{"compound": "Sb₂S₂Te", "space_group": "R3m", "system": "freestanding sheet, 1 ML", "method": "HISS", "electron effective mass m* [m_e]": 0.22}
{"compound": "Sn2PtSe6", "space_group": "P-31m", "method": "DFT (r2SCAN)", "electron effective mass m* [m_e]": 0.51}
{"compound": "Li₂SiS₃", "space_group": "Cmc2₁", "method": "TASK", "electron effective mass m* [m_e]": 0.72}
{"compound": "PbCs₂Br₄", "space_group": "C2/m", "method": "DFT (r2SCAN)", "remark": "doubtful", "electron effective mass m* [m_e]": 0.69}
{"compound": "In₂SiS₂Se", "space_group": "P1̄", "method": "r2SCAN-L", "remark": "doubtful", "electron effective mass m* [m_e]": 0.44}
{"compound": "ordered MgBr₀.₅I₁.₅", "space_group": "Pm", "system": "freestanding sheet, 1 ML", "method": "rVV10", "remark": "doubtful", "electron effective mass m* [m_e]": 0.37}
{"compound": "InSe3", "space_group": "P1", "method": "rVV10", "electron effective mass m* [m_e]": 0.27}
{"compound": "ordered In₀.₇₅Ga₀.₂₅Se", "space_group": "Cm", "system": "freestanding sheet, 1 ML", "method": "HISS+SOC", "electron effective mass m* [m_e]": 0.19}